Calculated properties

Q: What does PBEsol ΔSCF on r2SCAN+rVV10 geometries give for a surface Ti atom (bonded to 6 Si, and to O and C of the adsorbate; level with the adsorbate-free surface's top heavy atom) beside reacted CoCp(CO)2 (split into C5H5Co (on Si and Ti), CO (on Ti) and CO (on Si and Ti)) on bare (001) surface of C54-TiSi2 (coverage 0.64 per nm²) (remark: its lab check passed, but had no case like this; the thin slab distorts; the surface is metastable, as it has a lower form; its calibration, in a metal, may not carry over; other products may be lower)?
A: The BE(Ti 2p3/2) relative to the Fermi edge with single-line experimental calibration is 453.97 eV.

Task: estimate the RPBE ΔSCF on r2SCAN+rVV10 geometries result for a surface Ti atom (bonded to 5 N, and to N of the adsorbate; 0.2 Å above the adsorbate-free surface's top heavy atom) beside the adsorbed product of the step Hf(NMe2)4 → Hf(NMe2)3* + NMe2* on clean TiN(100) (coverage 0.86 per nm²) (remark: its lab check passed, but had no case like this; the program warned about the relaxation's electronic state; its calibration, in a metal, may not carry over; the product may have lower forms).
Answer: BE(Ti 2p3/2) relative to the Fermi edge with single-line experimental calibration 455.18 eV